* tetragonal barium lead tin oxide BaPbSn₂O₆ in No. 123: GGA-PBEsol heat of formation -1.87 eV/atom
* CuAu-I ordered In₀.₅Ga₀.₅As in No. 115: LDA heat of formation -0.25 eV/atom
* rhombohedral ordered AlP₀.₆₂₅As₀.₂₅Sb₀.₁₂₅ in No. 160: GGA-PBEsol heat of formation -0.45 eV/atom
* TaW6 in Fmmm: SevenNet-l3i5 (machine-learned potential) heat of formation -0.04 eV/atom
* rhombohedral tantalum molybdenum oxide Ta₂Mo₂O₁₁ in No. 166: PBE+D3(BJ) heat of formation -2.38 eV/atom
* orthorhombic La-Nb-Co-Au compound LaNbCoAu in No. 38: PET-OMat-S (machine-learned potential) heat of formation -0.05 eV/atom
* cubic magnesium lithium fluoride MgLiF₃ in No. 221: WC heat of formation -3.20 eV/atom
* cubic potassium scandium iodide K₃ScI₆ in No. 225: SevenNet-0 (machine-learned potential) heat of formation -1.47 eV/atom